Simulation summary

Calculations on an O atom (bonded to 2 In and 1 Ga; to 3 In and 1 Ga without the defect; 3.66 Å from the defect) at interstitial H (charge +1; as a hydroxyl; nearest metals Ga at 2.4 Å, Ga at 2.6 Å, In at 2.7 Å, In at 2.8 Å and Ga at 2.9 Å) in amorphous InGaZnO4 (cooled at 270 K/ps) with r2SCAN (remark: not checked against measurements; a learned potential made the glass; without the cell's charged background, about 0.2 eV higher per unit of positive charge; with the core hole its sign may differ) yield an initial-state oxygen 1s core-electron binding energy minus its mean value in the film without defects of 0.50 eV and a ΔEB(O 1s, initial state) with respect to the same site in the defect-free cell of 0.28 eV.